Computed values

r2SCAN+rVV10 predicts that a random alloy of Sb2S2.688Se0.312 (space group Pnma, No. 62) has a mixing energy of 2.5 meV per atom, an enthalpic interaction parameter of 0.044 eV per shared site, a ρ of 4.70 g cm⁻³ and a V/V_Vegard − 1 of 0.0 %. r2SCAN+rVV10 gives a random alloy of Bi0.75Sb1.25S3 (space group Pnma) a mixing energy of 0.5 meV per atom, an enthalpic interaction parameter of 0.005 eV per shared site, a ρ of 5.40 g cm⁻³ and a V/V_Vegard − 1 of 0.2 %. r²SCAN gives a random alloy of Sc0.75Zr2.25Fe2Si3 (space group Cmcm, No. 63) a mixing energy of 6.0 meV per atom, an enthalpic interaction parameter of 0.086 eV per shared site, a ρ of 5.64 g cm⁻³ and a V/V_Vegard − 1 of 0.0 %. r2SCAN+rVV10 predicts that a random alloy of InP1−xAsx (x = 0.511) (space group F-43m, No. 216) has a mixing energy of 3.9 meV per atom, an enthalpic interaction parameter of 0.031 eV per shared site, a ρ of 5.21 g cm⁻³ and a V/V_Vegard − 1 of -0.1 %. r²SCAN predicts that a random alloy of Mn0.5Y0.5CoGe (space group Pnma) has a mixing energy of 62.0 meV per atom, an enthalpic interaction parameter of 0.744 eV per shared site, a ρ of 7.21 g cm⁻³ and a V/V_Vegard − 1 of 2.1 %. r²SCAN predicts that a random alloy of Cu0.875Ag0.125AlS2 (space group I-42d) has a mixing energy of 6.0 meV per atom, an enthalpic interaction parameter of 0.220 eV per shared site, a ρ of 3.56 g cm⁻³ and a V/V_Vegard − 1 of -0.1 %. r²SCAN gives a random alloy of TaNbC (space group P-3m1, No. 164) a mixing energy of -1.2 meV per atom, an enthalpic interaction parameter of -0.007 eV per shared site, a ρ of 11.33 g cm⁻³ and a V/V_Vegard − 1 of 0.0 %. r²SCAN gives a random alloy of Ca(CuxRh1−x)2Si2 (x = 0.25) (space group I4/mmm, No. 139) a mixing energy of 34.6 meV per atom, an enthalpic interaction parameter of 0.462 eV per shared site, a ρ of 5.69 g cm⁻³ and a V/V_Vegard − 1 of 0.2 %.